Calculated properties

Crystal & Symmetry & Method & Cell volume per atom [A^3/atom] \\
\hline
FeTaNbS6 & P1 & rVV10 & 18.8 \\
Tl4Ga4S6TeSe & Cm & PBEsol & 23.5 \\
NiPd3Au3Al & C2/c & PET-OMat-S (machine-learned potential) & 15.5 \\
Cd4S3Se & Cm & PBEsol+D3(BJ) & 25.2 \\